| Crystal | Space group | Case | Theory | Remark | Result |
|---|---|---|---|---|---|
| TiPtTe₄ | P3̄m1 | Sb(Pt) center, 1 in every 4 substituted | BEEF-vdW | - | density of states N(E) averaged over approximately EF ± 0.4 eV 0.534 states/eV per atom |
| ZrNi₅Zn₇ | C2 | Zn(Ni)⁰ center (11-fold site), periodic cell with 26 atoms | DFT-PBEsol | - | density of states N(E) averaged over approximately EF ± 0.4 eV 0.556 states/eV per atom |
| Ti₂V₂AlN₃ | P6₃/mmc | O(N) center (next to 6 Ti), 5.56% O doping | OFR2 | - | density of states N(E) averaged over approximately EF ± 0.4 eV 0.547 states/eV per atom |
| Mg₃LaRh₈ | Cm | Mg(Rh)⁰ center (site 4 of 4), periodic cell with 36 atoms | HISS | - | density of states N(E) averaged over approximately EF ± 0.4 eV 0.486 states/eV per atom |
| AgInSn₂ | P4/mmm | - | mBEEF | - | density of states N(E) averaged over approximately EF ± 0.4 eV 0.391 states/eV per atom |
| HfTa2NbC4 | Pmm2 | neutral Hf vacancy, 32-atom cell | hybrid DFT (HSE06) | - | density of states N(E) averaged over approximately EF ± 0.4 eV 0.223 states/eV per atom |
| Hf2PdAg3 | P4mm | neutral Hf vacancy (next to 9 Ag and 1 Pd), 24-atom cell | hybrid DFT (HSE06) | - | density of states N(E) averaged over approximately EF ± 0.4 eV 0.335 states/eV per atom |
| Ba₂Au₄Ga₃Sn | C222 | Ni(Au) center (site 2 of 3), 1 in every 12 substituted | DFT-PBEsol | - | density of states N(E) averaged over approximately EF ± 0.4 eV 0.488 states/eV per atom |
| WCo2Ga | P4/mmm | neutral Ga-on-W antisite, 32-atom cell | SOGGA11 | - | density of states N(E) averaged over approximately EF ± 0.4 eV 0.669 states/eV per atom |
| MgGa₃ | Pm3̄m | V(Ga)⁰ center, periodic cell with 32 atoms | DFT (r2SCAN) | doubtful | density of states N(E) averaged over approximately EF ± 0.4 eV 0.377 states/eV per atom |
| Ir7Ni | Fm-3m | Pt substituting for Ni, 1 in 4 | hybrid DFT (HSE06) | - | density of states N(E) averaged over approximately EF ± 0.4 eV 0.638 states/eV per atom; spin polarisation near the Fermi level -7.87 % |
| V₂W₃C₂N₃ | P3m1 | O(N) center (next to 6 W), 1 in every 12 substituted | DFT (r2SCAN) | - | density of states N(E) averaged over approximately EF ± 0.4 eV 0.297 states/eV per atom |
| Ti12Sn3Pb | Imm2 | - | vdW-DF-C09 | - | density of states N(E) averaged over approximately EF ± 0.4 eV 1.177 states/eV per atom |
| PtB (platinum monoboride) | R3̄m | Pd(Pt) center, 1 in every 14 substituted | MS1 | - | density of states N(E) averaged over approximately EF ± 0.4 eV 0.221 states/eV per atom |
| YScRuAg | P4mm | neutral Y interstitial, 32-atom cell | HSEsol | - | density of states N(E) averaged over approximately EF ± 0.4 eV 0.442 states/eV per atom |
| Ba₃Au₄ | R3̄ | - | hybrid DFT (HSE06) | - | density of states N(E) averaged over approximately EF ± 0.4 eV 0.495 states/eV per atom |
| LaRhPdGa₂ | P4/nmm | - | DFT (r2SCAN) | - | density of states N(E) averaged over approximately EF ± 0.4 eV 0.509 states/eV per atom |
| Sn₂Ge₃C | Cm | - | r2SCAN-L | - | density of states N(E) averaged over approximately EF ± 0.4 eV 0.147 states/eV per atom |
| W3Si5C8 | Cm | neutral Si-on-C antisite (site 4 of 8), 32-atom cell | DFT-PBEsol | - | density of states N(E) averaged over approximately EF ± 0.4 eV 0.247 states/eV per atom |
| Ni₃Fe | P4/nmm | Pd(Ni) center (site 1 of 3), 16.7% Pd doping | MS-B86bl | - | density of states N(E) averaged over approximately EF ± 0.4 eV 1.019 states/eV per atom; spin polarisation near the Fermi level -65.01 %; total spin moment per cell 9.318 μ_B; maximum atom-resolved spin moment 2.741 μ_B |
| Ta₂TiC₃ | P3̄m1 | Ti(Ta)⁰ center (site 1 of 2), periodic cell with 48 atoms | DFT-PBEsol | - | density of states N(E) averaged over approximately EF ± 0.4 eV 0.305 states/eV per atom |
| Sr₃Pd₄Sn₇ | P1̄ | V(Sn)⁰ center (5-fold site), periodic cell with 28 atoms | DFT-PBEsol | - | density of states N(E) averaged over approximately EF ± 0.4 eV 0.454 states/eV per atom |
| TaFePt₂ | P4/mmm | V(Pt)⁰ center, periodic cell with 32 atoms | DFT (r2SCAN) | - | density of states N(E) averaged over approximately EF ± 0.4 eV 0.666 states/eV per atom; spin polarisation near the Fermi level -6.30 %; total spin moment per cell 11.97 μ_B; maximum atom-resolved spin moment 2.482 μ_B |
| 2H-TaSe2 | P63/mmc | Ru substituting for Ta, 1 in 8 | DFT (r2SCAN) | doubtful: the cells may be in different spin or electronic states, so their differences needn't come from the stated change | density of states N(E) averaged over approximately EF ± 0.4 eV 0.284 states/eV per atom; spin polarisation near the Fermi level -20.24 %; total spin moment per cell 3.905 μ_B; maximum atom-resolved spin moment 0.445 μ_B |